Calculated properties

Bi2AsSb3Se4Te5, ultrathin sheet; HSE06; calculated bandgap energy: 0.9 eV
PdPt3Se4S4 (No. 2); LDA; V/N: 20 Å^3/atom